Relaxed structures from a DFT study of interstitial N near the interface of SiO2 on Si3N4

They can include metastable forms and reference structures, such as a clean host or a free molecule. Learned potentials proposed many of the starting structures, and made any amorphous part.

A periodic cell (H11N82O75Si97, charge -1), relaxed in r2SCAN:
265
Lattice="11.3 0 0 0 11.3 0 0.0291 0.0511 25.4063" pbc="T T T"
O 6.249 10.14 0.084
Si 6.803 8.616 0.192
O 8.979 5.84 0.287
N 1.745 6.463 0.34
Si 3.158 9.727 0.295
O 10.443 10.561 0.328
N 10.662 7.84 0.396
Si 9.588 2.219 0.677
O 4.954 5.885 0.711
N 4.125 8.356 0.771
O 11.036 2.927 0.912
N 1.618 9.261 0.869
Si 1.102 1.995 1.049
Si 6.072 4.742 0.997
N 3.729 11.148 1.058
Si 5.465 10.91 1.238
N 8.259 3.067 1.26
Si 3.416 3.816 1.318
Si 9.949 6.57 1.356
N 6.229 1.031 1.577
O 2.501 2.52 1.663
N 5.032 3.477 1.664
N 9.218 0.845 1.829
N 6.537 7.937 1.757
Si 10.572 11.106 1.892
N 11.16 5.494 1.985
Si 1.481 6.118 1.967
Si 7.732 1.577 2.064
N 0.625 0.864 2.211
N 2.673 4.95 2.337
N 7.054 5.223 2.324
Si 4.964 8.412 2.344
Si 1.258 9.184 2.574
Si 5.479 2.147 2.691
N 5.177 10.054 2.749
Si 7.994 3.872 2.776
Si 7.28 6.855 2.843
N 9.036 7.042 2.781
N 10.938 9.752 2.861
Si 3.731 11.023 2.859
H 10.224 9.041 2.983
N 1.423 7.532 3.083
N 7.027 2.533 3.39
Si 10.915 4.617 3.452
H 3.238 7.386 3.462
N 2.367 10.17 3.484
N 4.282 1.264 3.612
N 4.225 7.53 3.627
N 0.815 3.42 3.723
N 9.446 3.815 3.715
Si 0.664 1.692 3.834
Si 2.315 4.235 3.848
H 9.679 1.801 4.156
Si 9.502 6.722 4.435
N 6.582 7.186 4.411
N 10.454 1.254 4.494
N 11.024 6.038 4.614
N 2.26 5.633 4.759
Si 1.22 6.916 4.759
N 1.951 1.146 4.867
N 3.37 3.526 4.987
Si 3.506 1.869 5.097
N 8.341 5.501 5.053
Si 5.048 7.156 5.082
Si 1.898 10.723 5.069
H 7.409 2.406 5.223
N 8.855 7.897 5.447
Si 8.989 4.011 5.453
N 0.37 10.414 5.682
Si 10.321 0.262 5.837
Si 7.582 6.799 5.752
N 8.066 2.677 5.962
Si 3.187 4.976 5.981
N 4.74 5.648 6.022
N 1.837 7.686 6.203
N 3.051 10.178 6.245
N 8.906 10.72 6.257
H 5.546 10.69 6.383
H 10.621 5.202 6.461
N 4.98 8.266 6.46
N 4.179 1.551 6.671
N 10.088 4.37 6.687
Si 9.102 9.004 6.671
Si 3.299 8.535 6.769
Si 4.292 11.146 6.969
N 6.91 6.573 7.299
N 10.836 0.809 7.351
N 2.218 5.183 7.425
Si 5.728 5.28 7.405
N 10.46 8.41 7.39
Si 0.582 10.666 7.38
Si 7.488 2.49 7.563
N 6.07 3.561 7.642
N 7.525 9.225 7.61
Si 7.995 10.878 7.729
Si 1.789 6.823 7.773
Si 6.239 8.161 7.772
N 6.833 0.883 7.934
Si 4.688 2.559 8.083
N 0.022 9.291 8.124
N 1.76 0.285 8.234
N 0.583 3.157 8.295
Si 10.263 3.804 8.26
N 3.155 7.723 8.309
Si 0.581 1.492 8.463
N 8.968 2.682 8.502
Si 1.953 4.059 8.68
N 4.289 10.861 8.699
N 4.87 5.559 8.846
N 3.288 3.102 8.897
Si 5.722 0.392 9.239
N 0.764 6.949 9.165
N 8.922 11.113 9.175
Si 4.271 7.041 9.437
N 5.597 8.16 9.445
Si 0.586 8.615 9.514
Si 2.712 11.012 9.518
Si 9.457 1.42 9.577
N 10.262 4.864 9.611
H 5.263 5.008 9.601
N 5.136 1.88 9.713
H 9.351 5.232 9.855
N 11.138 1.25 10.021
N 1.971 9.575 10.095
N 1.71 4.727 10.264
Si 0.293 5.707 10.286
N 6.502 10.657 10.318
Si 3.624 2.333 10.442
Si 8.105 11.145 10.67
N 2.49 1.038 10.751
Si 5.89 9.142 10.827
N 8.487 1.545 10.977
N 3.854 6.515 11.048
H 8.947 7.179 11.02
N 11.106 8.748 11.039
Si 0.72 0.893 11.426
Si 2.955 5.022 11.396
Si 1.337 9.283 11.649
N 3.75 3.504 11.745
Si 10.107 7.606 11.816
N 11.23 6.26 11.917
O 7.07 8.733 11.922
N 4.517 9.185 11.95
N 8.75 10.734 12.24
Si 3.831 7.64 12.357
N 1.028 10.755 12.402
Si 9.127 1.154 12.491
N 10.817 1.612 12.638
N 2.136 8.036 12.568
O 2.295 5.421 12.845
O 5.705 4.742 12.95
Si 1.215 6.621 13.01
Si 7.469 9.929 12.997
N 6.13 11.068 13.06
Si 4.608 3.553 13.275
Si 4.65 10.257 13.344
N 9.699 8.198 13.374
O 5.479 2.256 13.632
H 10.219 9.05 13.561
O 3.326 11.167 13.635
O 8.105 1.619 13.696
N 4.743 7.043 13.778
Si 6.102 5.966 13.928
O 7.55 6.753 13.911
Si 1.756 10.813 13.923
Si 6.568 1.143 13.98
Si 0.151 1.929 14.165
O 1.286 3.075 14.175
Si 8.481 7.96 14.542
O 3.68 3.757 14.649
O 0.868 6.885 14.587
O 0.922 0.61 14.735
N 7.614 9.444 14.656
O 1.55 9.476 14.785
N 4.895 9.541 14.922
O 10.324 2.31 15.24
O 6.283 5.161 15.339
Si 4.575 7.912 15.262
Si 2.313 3.297 15.423
O 6.444 0.53 15.499
Si 1.579 8.035 15.5
Si 6.333 10.187 15.638
O 3.103 7.628 15.851
O 9.141 7.785 16.009
O 2.48 1.889 16.275
O 5.686 7.397 16.359
O 1.559 4.359 16.453
Si 6.381 5.966 16.731
Si 10.275 2.045 16.826
O 10.531 5.783 16.818
O 0.86 8.221 16.929
O 8.771 1.596 17.133
O 0.099 0.99 17.288
Si 9.339 6.78 17.252
O 6.196 9.946 17.251
Si 1.707 0.912 17.38
Si 0.256 4.68 17.409
O 7.867 6.085 17.374
O 1.975 10.587 17.505
O 10.625 3.385 17.631
O 5.497 5.125 17.75
Si 1.225 9.266 18.123
O 4.697 2.785 18.371
Si 7.99 1.786 18.524
O 7.295 3.249 18.607
Si 5.848 10.767 18.606
O 4.391 0.16 18.749
O 6.848 0.703 18.684
Si 5.814 3.902 18.738
O 9.714 7.481 18.679
O 11.091 9.713 18.741
O 2.271 1.577 18.753
O 0.662 5.16 18.885
Si 3.84 1.64 19.135
O 2.09 8.423 19.233
Si 9.989 8.834 19.546
O 9.08 1.454 19.663
O 8.559 9.552 19.754
O 6.031 9.836 19.926
O 5.727 4.601 20.184
O 3.805 6.534 20.187
Si 0.752 4.975 20.488
Si 2.496 7.463 20.494
O 3.939 2.103 20.68
O 1.846 3.802 20.706
Si 7.372 9.826 20.84
O 1.307 6.439 20.965
Si 4.812 5.596 21.07
O 10.6 8.723 21.055
Si 8.974 0.968 21.203
O 10.651 4.527 21.234
Si 3.127 3.228 21.512
O 7.667 11.313 21.466
O 10.242 0.047 21.582
O 2.892 8.437 21.737
O 5.757 6.547 21.936
O 8.944 2.394 21.969
O 3.98 4.531 21.972
O 7.267 8.7 21.996
Si 10.826 9.944 22.131
O 1.106 10.247 22.343
Si 10.031 3.529 22.401
O 2.638 2.446 22.812
Si 6.777 7.393 22.848
O 11.265 2.648 22.942
Si 2.166 9.191 22.96
O 8.048 6.46 23.232
O 10.099 9.466 23.485
O 9.3 4.301 23.62
Si 1.368 2.916 23.667
O 1.388 4.602 23.72
O 1.239 8.139 23.781
O 3.604 6.529 23.97
O 3.178 9.84 24.05
N 6.048 7.777 24.342
Si 8.288 5.316 24.372
Si 2.47 5.493 24.566
H 9.502 1.776 24.712
O 1.448 1.853 24.889
O 6.872 4.707 24.931
Si 4.642 7.153 25.094
Si 9.905 9.248 25.075
O 3.269 4.218 25.173
O 8.38 8.856 25.301
Si 1.023 7.979 25.375

A periodic cell (H11N82O75Si97, charge -1), relaxed in r2SCAN:
265
Lattice="11.3 0 0 0 11.3 0 0.0291 0.0511 25.4063" pbc="T T T"
O 6.322 10.124 0.159
O 9.006 5.875 0.314
N 1.82 6.472 0.339
Si 6.89 8.603 0.274
Si 3.225 9.72 0.321
O 10.512 10.574 0.301
N 10.731 7.84 0.38
Si 9.621 2.238 0.667
O 4.996 5.92 0.8
N 4.199 8.358 0.832
O 11.079 2.924 0.902
N 1.679 9.262 0.87
Si 1.154 2.002 1.04
Si 6.129 4.797 1.09
N 3.788 11.137 1.091
N 8.297 3.09 1.273
Si 3.481 3.82 1.319
Si 5.519 10.9 1.293
Si 10.019 6.585 1.355
N 6.269 1.035 1.605
O 2.565 2.52 1.637
N 5.092 3.506 1.718
N 9.258 0.852 1.796
N 11.214 5.472 1.943
N 6.648 7.953 1.861
Si 10.621 11.114 1.869
Si 1.528 6.122 1.96
Si 7.777 1.587 2.068
N 0.681 0.865 2.194
N 2.721 4.951 2.33
N 7.11 5.275 2.44
Si 5.052 8.404 2.398
Si 1.306 9.181 2.576
Si 5.523 2.151 2.719
Si 8.041 3.883 2.794
N 9.167 7.087 2.803
N 10.988 9.766 2.837
N 5.215 10.05 2.811
Si 3.764 11.014 2.893
Si 7.428 6.913 3.003
H 10.271 9.079 3.042
N 1.468 7.532 3.066
N 7.08 2.536 3.403
Si 10.986 4.577 3.411
H 3.702 6.838 3.532
N 2.393 10.17 3.509
N 4.317 1.264 3.631
N 0.892 3.392 3.697
N 9.496 3.807 3.711
N 4.476 7.46 3.72
Si 0.713 1.672 3.818
Si 2.378 4.237 3.851
H 9.742 1.884 4.101
N 10.465 1.262 4.431
Si 9.729 6.771 4.422
N 11.172 5.91 4.566
N 2.411 5.671 4.723
Si 1.3 6.902 4.723
N 6.93 7.401 4.685
N 1.977 1.137 4.88
N 3.432 3.526 4.996
N 8.503 5.595 5.046
Si 3.529 1.864 5.106
Si 1.903 10.714 5.098
H 7.399 2.498 5.206
Si 5.316 7.214 5.206
Si 9.05 4.046 5.433
N 9.825 8.129 5.413
N 0.351 10.454 5.678
Si 10.279 0.304 5.784
N 8.041 2.768 5.959
Si 3.297 4.999 5.959
N 4.857 5.663 6.037
Si 7.869 6.746 6.078
N 1.844 7.688 6.206
N 3.074 10.136 6.241
N 8.925 10.683 6.292
H 10.771 5.086 6.413
H 5.558 10.679 6.405
N 5.058 8.278 6.573
N 4.169 1.527 6.686
N 10.17 4.306 6.652
N 9.321 7.333 6.782
Si 3.347 8.509 6.789
Si 9.339 9.034 6.875
Si 4.289 11.121 6.968
N 10.749 0.887 7.305
N 2.263 5.174 7.375
Si 0.387 10.677 7.378
Si 5.729 5.254 7.478
N 6.925 6.496 7.473
Si 7.457 2.503 7.552
N 6.033 3.537 7.674
Si 1.807 6.803 7.742
N 7.626 9.206 7.748
Si 7.975 10.885 7.739
N 6.797 0.884 7.924
Si 6.321 8.137 7.874
N 10.806 9.358 7.98
Si 4.657 2.535 8.095
N 1.651 0.248 8.164
Si 10.241 3.81 8.247
N 0.572 3.179 8.301
N 3.151 7.695 8.328
Si 0.528 1.516 8.418
N 8.917 2.725 8.508
Si 1.951 4.074 8.639
N 4.226 10.845 8.701
N 3.245 3.075 8.889
N 4.816 5.517 8.889
N 0.597 6.981 8.977
Si 5.672 0.378 9.239
N 8.868 11.18 9.194
Si 0.254 8.643 9.305
Si 2.607 10.984 9.446
Si 4.266 7.021 9.458
N 5.594 8.138 9.494
Si 9.397 1.476 9.591
N 10.22 4.863 9.598
N 5.087 1.858 9.727
H 5.202 4.968 9.65
N 1.721 9.567 9.9
N 11.084 1.279 9.984
H 9.304 5.074 9.97
N 1.696 4.834 10.181
Si 0.24 5.758 10.206
N 6.458 10.66 10.325
Si 3.562 2.304 10.43
N 2.417 1.001 10.702
Si 8.05 11.188 10.678
N 10.91 8.719 10.904
Si 5.851 9.149 10.852
N 8.431 1.591 10.995
H 8.796 7.09 11.041
N 3.835 6.516 11.062
Si 0.651 0.875 11.38
Si 2.908 5.038 11.367
Si 1.177 9.236 11.483
N 3.671 3.497 11.723
N 11.156 6.275 11.848
Si 9.977 7.575 11.768
N 4.453 9.201 11.936
O 7.02 8.752 11.954
N 8.697 10.766 12.245
Si 3.749 7.663 12.336
N 0.939 10.696 12.304
N 2.025 8.036 12.439
Si 9.076 1.181 12.5
N 10.775 1.61 12.612
O 2.211 5.423 12.802
O 5.622 4.765 12.934
Si 1.135 6.629 12.947
Si 7.423 9.959 13.009
N 6.077 11.087 13.06
Si 4.54 3.563 13.253
N 9.623 8.19 13.331
Si 4.596 10.27 13.333
H 10.167 9.03 13.506
O 5.422 2.274 13.616
O 3.251 11.155 13.566
O 8.05 1.642 13.705
N 4.657 7.072 13.77
Si 1.686 10.768 13.825
Si 6.016 5.988 13.918
O 7.468 6.774 13.912
Si 6.511 1.165 13.98
Si 0.117 1.91 14.138
O 1.229 3.076 14.166
O 0.822 6.887 14.535
Si 8.423 7.972 14.527
O 3.62 3.775 14.626
O 0.89 0.579 14.659
O 1.506 9.447 14.712
N 7.57 9.465 14.662
N 4.841 9.567 14.92
O 10.288 2.264 15.222
O 6.201 5.182 15.329
Si 4.515 7.937 15.259
Si 2.263 3.301 15.406
O 6.387 0.552 15.499
Si 1.523 8.029 15.467
Si 6.285 10.208 15.642
O 3.044 7.639 15.846
O 9.127 7.792 15.974
O 2.445 1.884 16.237
O 1.522 4.361 16.446
O 5.628 7.418 16.352
Si 6.337 5.989 16.718
Si 10.256 2.026 16.812
O 10.499 5.789 16.815
O 0.812 8.238 16.898
O 8.758 1.574 17.143
Si 9.313 6.802 17.232
O 0.094 0.985 17.27
O 7.832 6.118 17.339
O 6.173 9.964 17.256
Si 1.702 0.91 17.36
Si 0.218 4.68 17.403
O 1.972 10.585 17.478
O 10.592 3.379 17.601
O 5.486 5.143 17.76
Si 1.218 9.267 18.098
O 4.707 2.798 18.365
Si 7.989 1.793 18.538
O 7.299 3.26 18.606
Si 5.847 10.777 18.624
O 6.845 0.713 18.708
O 2.276 1.585 18.723
Si 5.82 3.919 18.743
O 9.693 7.507 18.658
O 11.092 9.724 18.73
O 4.389 0.167 18.76
O 0.621 5.151 18.884
Si 3.842 1.654 19.122
O 2.095 8.42 19.198
Si 9.995 8.846 19.543
O 9.083 1.47 19.677
O 8.569 9.562 19.779
O 6.044 9.848 19.944
O 5.746 4.625 20.189
O 3.836 6.564 20.187
Si 0.751 4.99 20.487
Si 2.515 7.483 20.476
O 3.941 2.127 20.663
O 1.85 3.82 20.696
O 1.326 6.453 20.939
Si 7.383 9.839 20.865
O 10.638 8.738 21.041
Si 4.835 5.625 21.08
Si 8.998 0.979 21.218
O 10.662 4.553 21.26
Si 3.136 3.253 21.499
O 7.69 11.326 21.487
O 10.27 0.055 21.584
O 2.911 8.464 21.714
O 8.975 2.405 21.987
O 3.986 4.556 21.963
O 5.773 6.565 21.971
O 7.274 8.717 22.026
Si 10.864 9.952 22.13
Si 10.048 3.55 22.428
O 1.142 10.261 22.365
O 2.66 2.458 22.795
Si 6.803 7.406 22.887
O 11.291 2.682 22.963
Si 2.213 9.203 22.966
O 8.075 6.462 23.244
O 10.133 9.457 23.475
Si 1.406 2.932 23.67
O 9.312 4.309 23.653
O 1.455 4.615 23.736
O 1.296 8.136 23.775
O 3.69 6.542 23.999
O 3.244 9.817 24.067
Si 8.312 5.34 24.408
N 6.121 7.774 24.412
Si 2.549 5.499 24.574
H 9.518 1.813 24.698
O 1.497 1.86 24.88
O 6.902 4.756 25.006
Si 4.705 7.162 25.147
Si 9.971 9.251 25.071
O 3.363 4.229 25.172
O 8.452 8.862 25.333
Si 1.09 7.983 25.371

A periodic cell (H11N82O75Si97, net moment 1 μB), relaxed in r2SCAN:
265
Lattice="11.3 0 0 0 11.3 0 0.0291 0.0511 25.4063" pbc="T T T"
O 6.256 10.14 0.091
Si 6.819 8.618 0.189
O 8.97 5.851 0.302
N 1.753 6.457 0.322
Si 3.168 9.725 0.286
O 10.458 10.564 0.322
N 10.675 7.843 0.392
Si 9.592 2.22 0.672
O 4.959 5.895 0.728
N 4.137 8.354 0.769
O 11.041 2.922 0.919
N 1.629 9.254 0.861
Si 1.11 1.993 1.039
Si 6.077 4.755 1.013
N 3.732 11.142 1.065
Si 5.469 10.906 1.243
N 8.262 3.065 1.262
Si 3.428 3.812 1.306
Si 9.961 6.577 1.348
N 6.23 1.026 1.59
O 2.509 2.52 1.659
N 5.04 3.483 1.679
N 9.226 0.844 1.832
N 6.561 7.944 1.763
Si 1.488 6.111 1.943
Si 10.582 11.103 1.882
N 11.165 5.492 1.973
Si 7.737 1.573 2.064
N 0.636 0.863 2.209
N 2.679 4.949 2.323
Si 4.979 8.407 2.33
N 7.059 5.237 2.353
Si 1.266 9.173 2.559
Si 5.481 2.144 2.698
Si 7.995 3.87 2.77
N 9.064 7.056 2.797
N 5.177 10.045 2.758
Si 7.307 6.875 2.854
H 10.234 9.027 2.933
N 10.946 9.747 2.857
Si 3.731 11.011 2.861
N 1.44 7.522 3.068
N 7.034 2.532 3.395
Si 10.93 4.603 3.428
H 3.324 7.241 3.434
N 2.362 10.157 3.491
N 4.276 1.253 3.618
N 4.282 7.495 3.619
N 0.833 3.419 3.721
N 9.45 3.825 3.709
Si 0.674 1.691 3.818
Si 2.336 4.234 3.834
H 9.679 1.783 4.097
Si 9.546 6.706 4.432
N 10.458 1.274 4.481
N 6.66 7.255 4.453
N 11.063 6.015 4.609
N 2.313 5.637 4.748
Si 1.255 6.9 4.728
N 1.934 1.129 4.883
N 3.385 3.513 4.974
Si 3.5 1.855 5.096
N 8.383 5.516 5.082
Si 5.099 7.159 5.08
Si 1.871 10.705 5.062
H 7.395 2.434 5.218
Si 9.008 4.002 5.442
N 8.997 7.875 5.532
N 0.323 10.387 5.688
Si 10.3 0.301 5.822
Si 7.642 6.811 5.789
N 8.053 2.695 5.961
Si 3.232 4.96 5.962
N 4.782 5.643 6.007
N 1.792 7.68 6.21
N 8.855 10.793 6.226
N 3.007 10.168 6.269
H 10.769 5.06 6.376
H 5.504 10.684 6.384
N 4.965 8.262 6.458
Si 8.986 9.111 6.624
N 4.157 1.551 6.681
N 10.144 4.312 6.653
Si 3.285 8.525 6.763
Si 4.258 11.149 6.98
N 10.824 0.826 7.341
N 6.928 6.596 7.315
N 2.247 5.157 7.403
Si 5.743 5.29 7.409
Si 0.557 10.709 7.363
Si 7.474 2.514 7.559
N 6.062 3.571 7.649
N 7.479 9.272 7.556
Si 7.953 10.938 7.733
Si 1.819 6.783 7.759
Si 6.215 8.17 7.769
N 10.158 8.655 7.791
N 6.795 0.915 7.93
Si 4.684 2.56 8.092
N 1.734 0.276 8.243
Si 10.265 3.802 8.249
N 11.242 9.348 8.177
N 0.587 3.159 8.304
N 3.148 7.716 8.304
Si 0.566 1.5 8.48
N 8.955 2.698 8.5
Si 1.961 4.055 8.677
N 4.268 10.869 8.707
N 4.875 5.572 8.841
N 3.287 3.099 8.906
N 0.723 6.938 9.093
Si 5.699 0.402 9.25
N 8.896 11.144 9.163
Si 4.274 7.045 9.444
N 5.59 8.177 9.435
Si 0.603 8.586 9.526
Si 2.699 11.015 9.528
Si 9.432 1.448 9.592
N 10.253 4.86 9.601
H 5.257 5.013 9.596
N 5.129 1.887 9.729
H 9.336 5.147 9.918
N 11.114 1.25 10.022
N 1.968 9.56 10.082
N 1.715 4.756 10.243
Si 0.281 5.705 10.273
N 6.495 10.659 10.301
Si 3.614 2.337 10.455
N 2.469 1.042 10.746
Si 8.089 11.159 10.674
Si 5.881 9.15 10.833
N 8.466 1.559 10.986
N 3.855 6.521 11.045
H 8.937 7.177 11.004
N 11.104 8.736 11.023
Si 0.697 0.897 11.436
Si 2.954 5.027 11.396
Si 1.332 9.281 11.649
N 3.736 3.507 11.748
Si 10.091 7.602 11.808
N 11.225 6.262 11.897
O 7.068 8.741 11.911
N 4.508 9.19 11.944
N 8.743 10.74 12.232
Si 3.83 7.643 12.361
N 1.018 10.753 12.391
Si 9.115 1.161 12.5
N 10.807 1.619 12.637
N 2.128 8.032 12.553
O 2.284 5.423 12.837
O 5.691 4.745 12.946
Si 1.205 6.621 13.006
Si 7.465 9.931 12.999
N 6.126 11.071 13.049
Si 4.599 3.557 13.284
Si 4.646 10.261 13.347
N 9.688 8.2 13.361
O 5.469 2.255 13.624
H 10.223 9.041 13.56
O 3.317 11.168 13.62
O 8.095 1.62 13.701
N 4.737 7.046 13.773
Si 6.097 5.967 13.926
O 7.542 6.756 13.895
Si 1.749 10.813 13.92
Si 6.556 1.143 13.983
Si 0.144 1.935 14.17
O 1.28 3.078 14.174
Si 8.474 7.957 14.539
O 3.671 3.762 14.65
O 0.854 6.889 14.576
O 0.91 0.608 14.723
N 7.608 9.444 14.652
O 1.545 9.47 14.767
N 4.889 9.543 14.918
O 10.313 2.309 15.24
O 6.28 5.164 15.334
Si 4.568 7.913 15.261
Si 2.305 3.298 15.429
O 6.433 0.526 15.496
Si 1.569 8.035 15.498
Si 6.327 10.184 15.645
O 3.093 7.625 15.839
O 9.144 7.779 15.996
O 2.472 1.884 16.267
O 5.681 7.398 16.35
O 1.551 4.359 16.456
Si 6.377 5.967 16.73
Si 10.268 2.043 16.829
O 10.529 5.784 16.817
O 0.852 8.226 16.923
O 8.765 1.589 17.133
O 0.097 0.989 17.28
Si 9.338 6.782 17.25
O 6.191 9.943 17.253
Si 1.704 0.911 17.381
Si 0.248 4.679 17.414
O 7.862 6.092 17.368
O 1.974 10.586 17.496
O 10.617 3.384 17.63
O 5.491 5.126 17.745
Si 1.223 9.268 18.121
O 4.693 2.784 18.361
Si 7.985 1.787 18.525
O 7.29 3.25 18.597
Si 5.844 10.766 18.611
O 4.387 0.158 18.747
O 6.845 0.701 18.685
O 2.269 1.578 18.749
Si 5.809 3.901 18.733
O 9.711 7.489 18.672
O 11.09 9.72 18.736
O 0.653 5.159 18.89
Si 3.84 1.64 19.13
O 2.089 8.42 19.225
Si 9.988 8.84 19.541
O 9.073 1.463 19.667
O 8.559 9.558 19.754
O 6.03 9.835 19.93
O 5.724 4.599 20.18
O 3.81 6.537 20.186
Si 0.75 4.978 20.494
Si 2.5 7.464 20.488
O 3.942 2.107 20.673
O 1.842 3.802 20.71
Si 7.373 9.829 20.841
O 1.312 6.441 20.966
O 10.606 8.731 21.049
Si 4.814 5.595 21.067
Si 8.97 0.975 21.206
O 10.652 4.534 21.248
Si 3.129 3.229 21.506
O 7.668 11.315 21.471
O 10.242 0.057 21.584
O 2.898 8.444 21.727
O 5.762 6.541 21.94
O 8.94 2.4 21.977
O 3.978 4.533 21.971
O 7.273 8.7 21.998
Si 10.832 9.953 22.121
O 1.111 10.258 22.342
Si 10.029 3.531 22.407
O 2.643 2.439 22.805
Si 6.784 7.391 22.842
O 11.261 2.645 22.948
Si 2.173 9.199 22.947
O 8.055 6.458 23.236
O 10.109 9.469 23.478
O 9.307 4.298 23.641
Si 1.371 2.908 23.654
O 1.398 4.594 23.718
O 1.249 8.142 23.769
O 3.621 6.527 23.966
O 3.187 9.839 24.046
N 6.063 7.775 24.346
Si 8.291 5.319 24.378
Si 2.487 5.485 24.549
H 9.505 1.772 24.71
O 1.454 1.849 24.884
O 6.877 4.714 24.951
Si 4.656 7.151 25.089
Si 9.918 9.253 25.063
O 3.292 4.217 25.164
O 8.395 8.866 25.308
Si 1.033 7.976 25.358
